First-principles data

Crystal, Symmetry, System, Method, Remark, Result
cubic Al3 Ga1 P4, P4̄3m, "Rh atom occupying a Ga lattice site (RhGa), chemically ordered alloy", r2SCAN with HSE06 band edges, such peaks were too low in GaN, emission peak energy for radiative hole capture in charge state -1 1.10 eV
CuAu-ordered GaAlAs₂, P4̄m2, "Ni interstitial (Niᵢ), chemically ordered alloy", r2SCAN with HSE06 band edges, a lower state may be missing; such peaks were too low in GaN, luminescence peak if a centre of charge +1 captures an electron radiatively 1.28 eV
ζ-Nb₂O₅, -, "B atom occupying an O lattice site (BO), site 8f (2 × Nb, mean bond length 1.94 Å)", r2SCAN with HSE06 band edges, a lower state may be missing; an unsure finite-size correction; such peaks were too low in GaN, emission peak energy for radiative hole capture in charge state +4 2.68 eV
tetragonal O4 Si1 Zr1, I4₁/amd, Ru interstitial (Ruᵢ), r2SCAN with HSE06 band edges, a lower state may be missing; a charge may not be stable; such peaks were too low in GaN, emission peak energy for radiative hole capture in charge state +1 2.29 eV